{"compound": "γ-InSe", "space_group": "R3m", "system": "F on Se's site, on the 3a site with 3 In neighbours at a mean 2.65 Å, with the pure elements as reservoirs", "method": "HSE06", "remark": "not checked against measurements", "defect formation energy E^f for a mid-gap Fermi level [eV]": -1.32, "energetically most favorable charge state, Fermi level halfway between VBM and CBM [e]": 1, "energy of formation for net charge +1 with the electron chemical potential at the VBM [eV]": -1.89, "energy of formation for net charge -1 with the electron chemical potential at the VBM [eV]": -0.07}
{"compound": "ferroelectric LiNbO3", "space_group": "R3c", "system": "Ge on Nb's site, with the pure elements as reservoirs", "method": "HSE06", "remark": "a hybrid suits this metal reservoir poorly; not checked against measurements", "defect formation energy E^f for a mid-gap Fermi level [eV]": 5.36, "energetically most favorable charge state, Fermi level halfway between VBM and CBM [e]": -1, "energy of formation for net charge +3 with the electron chemical potential at the VBM [eV]": 1.91, "energy of formation for net charge -1 with the electron chemical potential at the VBM [eV]": 7.98}
{"compound": "o-HfO2", "space_group": "No. 29", "system": "vanadium incorporated on the Hf sublattice, with the pure elements as reservoirs", "method": "HSE06", "remark": "a hybrid suits this metal reservoir poorly; not checked against measurements", "defect formation energy E^f for a mid-gap Fermi level [eV]": 3.35, "energetically most favorable charge state, Fermi level halfway between VBM and CBM [e]": -1, "energy of formation for net charge +1 with the electron chemical potential at the VBM [eV]": 2.20, "energy of formation for net charge 0 with the electron chemical potential at the VBM [eV]": 3.91, "energy of formation for net charge -1 with the electron chemical potential at the VBM [eV]": 6.39, "energy of formation for net charge -2 with the electron chemical potential at the VBM [eV]": 10.99}
{"compound": "zinc-blende GeSi", "space_group": "No. 216", "system": "Ni interstitial defect (Ni_i), with the pure elements as reservoirs", "method": "HSE06", "remark": "a lower state may be missing; a hybrid suits this metal reservoir poorly; not checked against measurements", "defect formation energy E^f for a mid-gap Fermi level [eV]": 0.93, "energetically most favorable charge state, Fermi level halfway between VBM and CBM [e]": 0.00, "energy of formation for net charge +1 with the electron chemical potential at the VBM [eV]": 0.87, "energy of formation for net charge 0 with the electron chemical potential at the VBM [eV]": 0.93}